DFT results

We ran r2SCAN on the (112̄0) PbAl₂ZrO₆ surface in P3̄m1 (film 6.9 angstroms in thickness) and found that its calculated minimum vertical band gap is 1.749 eV.

When MgPt2In in I4/mmm is calculated with r2SCAN, the ΔHf is -0.75 eV per atom.

We ran r2SCAN on a Zr-for-Sc substitution in ScB₄ in P4/mbm (on 1 of 8 sublattice sites) and found that its unit-cell edge length a is 6.929 Å, its unit-cell parameter c is 3.905 Å, its average nearest-neighbor distance at the 18-coordinate dopant site is 2.743 Å and its per-atom volume change ΔV/V0 is -0.110 %.

We ran MACE-MPA-0 (machine-learned potential) on a Mn-for-Rh substitution in V₃RhAu in I4mm (on 1 of 5 sublattice sites) and found that its substitution energy E_sub is 0.56 eV.